Simulation summary

Crystal  System  Theory  Remark  Ru-Cl distance in the transition state (breaking bond) [Å]  Net Bader charge on the adsorbate in the transition state [e]  Zero-point correction to the forward barrier [eV]
RuCl2(CO)3(ads) → RuCl(CO)3(ads) + Cl(ads) on Ru(0001) at a C2H5 precoverage of 3.9 nm⁻²  cell cross-section 1.02 nm^2  rev-vdW-DF2  the saddle has no imaginary mode on a rigid slab; the layer rearranges into a higher form than its reference, and a lower one may exist  3.40  -1.34  -0.01